Within ωB97M-V//ωB97X-D3(BJ), the gas-phase dissociation BMe(OiPr)⁻ → BMe + OiPr⁻ (remark: not checked against measurements) is found to have an E_diss at 0 K of 3.11 eV.
Within ωB97M-V//ωB97X-D3(BJ), Rh(NH2)3⁻(g) → Rh(NH2)2(g) + NH2⁻(g) (remark: not checked against measurements) is found to have an E_diss at 0 K of 2.74 eV.
Within ωB97M-V//ωB97X-D3(BJ), the gas-phase dissociation P(CF3)⁺ (rearranged) → P⁺ + CF3 (remark: not checked against measurements) is found to have an E_diss at 0 K of 5.01 eV.
Within ωB97M-V//ωB97X-D3(BJ), the gas-phase dissociation CHFI2⁺ (rearranged) → CHI2 + F⁺ (remark: not checked against measurements) is found to have an E_diss at 0 K of 12.61 eV.
the gas-phase dissociation La(vinyl)Cl2⁺ (rearranged) → La(vinyl)Cl + Cl⁺ was studied in ωB97M-V//ωB97X-D3(BJ) (remark: not checked against measurements), where its E_diss at 0 K equals 10.12 eV.
Within ωB97M-V//ωB97X-D3(BJ), the gas-phase dissociation TiH(NHMe)3⁺ (rearranged) → Ti(NHMe)3⁺ + H (remark: not checked against measurements) is found to have an E_diss at 0 K of 2.42 eV.
the gas-phase reaction RuF2Cl2⁻ → RuF2Cl + Cl⁻ was studied in ωB97M-V//ωB97X-D3(BJ) (remark: not checked against measurements), where its E_diss at 0 K equals 3.12 eV.
Within ωB97M-V//ωB97X-D3(BJ), AsO2(OH)⁻(g) → AsO2(g) + OH⁻(g) (remark: not checked against measurements) is found to have an E_diss at 0 K of 3.86 eV.
Within ωB97M-V//ωB97X-D3(BJ), the PtS⁺ + S dissociation channel of the isolated, rearranged PtS2⁺ ion (remark: not checked against measurements; unsure, as CCSD(T) disagrees; a ground state's spin is unsure) is found to have an E_diss at 0 K of 3.23 eV.
the gas-phase dissociation MoCp2(OMe)⁺ → MoCp2⁺ + OCH3 was studied in ωB97M-V//ωB97X-D3(BJ) (remark: not checked against measurements), where its E_diss at 0 K equals 2.99 eV.
the gas-phase dissociation Ni(MeCp)⁻ → Ni⁻ + MeCp was studied in ωB97M-V//ωB97X-D3(BJ) (remark: not checked against measurements; a ground state's spin is unsure), where its E_diss at 0 K equals 2.34 eV.
Within ωB97M-V//ωB97X-D3(BJ), the gas-phase dissociation Ga(NEtMe)3⁻ → Ga(NEtMe)2⁻ + NEtMe (remark: not checked against measurements) is found to have an E_diss at 0 K of 1.53 eV.
Within ωB97M-V//ωB97X-D3(BJ), the gas-phase fragmentation reaction [TiF(OH)2]⁺ → [OH]⁺ + TiF(OH) (remark: not checked against measurements) is found to have an E_diss at 0 K of 10.03 eV.
the gas-phase dissociation Ir(hfac)(CO)⁺ → Ir(CO) + hfac⁺ (rearranged) (hfac: hexafluoroacetylacetonato) was studied in ωB97M-V//ωB97X-D3(BJ) (remark: not checked against measurements), where its E_diss at 0 K equals 5.45 eV.
Within ωB97M-V//ωB97X-D3(BJ), the gas-phase dissociation AlCl(NEtMe)⁺ (rearranged) → AlCl + NEtMe⁺ (rearranged) (remark: not checked against measurements) is found to have an E_diss at 0 K of 0.39 eV.
Within ωB97M-V//ωB97X-D3(BJ), the gas-phase dissociation GeEt3⁻ → GeEt2 + C2H5⁻ (remark: not checked against measurements) is found to have an E_diss at 0 K of 3.44 eV.